polar orthorhombic HfO2 (Pca2_1), pair made of N on the O site and Sc on the Hf site (N_O–Sc_Hf), charge +1, spin 1/2, on the O site with 3 Hf at a mean 2.10 Å, about C1 symmetry, nucleus: O with 3 Hf at 2.04 to 2.13 Å, 2.56 Å from the atom with the most spin by DD-PBE0 on HSE06 geometries (remark: the electron may be partly the host's own) → Fermi contact hyperfine coupling a_iso of ¹⁷O -9.38 MHz, axial component of the ¹⁷O hyperfine tensor, (A∥ − A_iso)/2 -5.28 MHz, ¹⁷O nuclear quadrupole coupling e²Qq/h 1.78 MHz, net spin within the atom's Voronoi cell 0.031 electrons